CsLaS2 in R-3m, +1.5% shear deformation between [0001] and [1-100] | PBE+D3 | E(ε) − E(0) 0.436 meV/atom | τ_shear 0.286 GPa
SnSi2O6 in C2, -1% [100] uniaxial strain | PET-OMAD-S (machine-learned potential) | E(ε) − E(0) 0.168 meV/atom | longitudinal stress in uniaxial tension (+) or compression (−) -0.369 GPa
Cs2TiF6 in P-3m1, +1.5% biaxial strain in the (0001) plane, other dimensions held | WC | E(ε) − E(0) 1.859 meV/atom | average in-plane normal stress (+ tensile, − compressive) 1.009 GPa
titania (TiO2) in P3_121, +3.6% isotropic strain within the (0001) plane | Buckingham (force field) | E(ε) − E(0) 6.175 meV/atom | average in-plane normal stress (+ tensile, − compressive) 1.311 GPa
ordered AlP0.25As0.75 in P-43m, +1% [001] uniaxial strain | PBEsol | E(ε) − E(0) 0.507 meV/atom | longitudinal stress in uniaxial tension (+) or compression (−) 0.760 GPa
ordered Ga0.75Al0.25N in P-43m, -1% isotropic strain within the (001) plane | GFN1-xTB (tight binding) | E(ε) − E(0) 1.184 meV/atom | average in-plane normal stress (+ tensile, − compressive) -1.510 GPa
ordered Mg0.75Zn0.25S0.75Se0.25 in Pmm2, -3% equibiaxial strain in (001), other strain components zero | PBEsol | E(ε) − E(0) 17.59 meV/atom | average in-plane normal stress (+ tensile, − compressive) -4.339 GPa
Ti2IrNiSi2 in P2_1/m, uniaxially strained by +1.5% along [001], zero transverse strain | PBE | E(ε) − E(0) 3.015 meV/atom | longitudinal stress in uniaxial tension (+) or compression (−) 4.671 GPa
ordered Mg0.5Cd0.5Co2O4 in F-43m, +1.5% isotropic strain within the (110) plane | PBE | E(ε) − E(0) 3.967 meV/atom | average in-plane normal stress (+ tensile, − compressive) 4.320 GPa
Hf3Ni2Si3 in Cmcm, -0.8% isotropic strain within the (010) plane | SevenNet-0 (machine-learned potential) | E(ε) − E(0) 0.884 meV/atom | average in-plane normal stress (+ tensile, − compressive) -1.162 GPa
ordered Na0.5Li0.5BO2 in I-4, uniaxially strained by -3.6% along [110], zero transverse strain | PET-OMat-S (machine-learned potential) | E(ε) − E(0) 8.677 meV/atom | longitudinal stress in uniaxial tension (+) or compression (−) -9.611 GPa
Al3As2Sb in Imm2, +1.12% shear deformation between [100] and [001] | PET-MAD-S 1.6 (machine-learned potential) | E(ε) − E(0) 0.556 meV/atom | τ_shear 0.573 GPa
Ti3TaAl8 in Imm2, -1% isotropic strain within the (010) plane | EAM (force field) (remark: doubtful: it relaxed to a cell whose proportions differ from the given one's by over 8%) | E(ε) − E(0) 0.640 meV/atom | average in-plane normal stress (+ tensile, − compressive) -0.618 GPa
ordered LiTa0.5Nb0.5O3 in R3, +0.75% isotropic strain within the (0001) plane | PBE | E(ε) − E(0) 0.572 meV/atom | average in-plane normal stress (+ tensile, − compressive) 1.586 GPa
ordered Ta0.5Nb0.5P in Imm2, +1% isotropic strain within the (001) plane | PBE | E(ε) − E(0) 3.765 meV/atom | average in-plane normal stress (+ tensile, − compressive) 3.707 GPa
Ba2CaTi3O9 in Amm2, +1.5% equibiaxial strain in (001), other strain components zero | rigid-ion Morse (force field) (remark: doubtful) | E(ε) − E(0) 6.722 meV/atom | average in-plane normal stress (+ tensile, − compressive) 5.596 GPa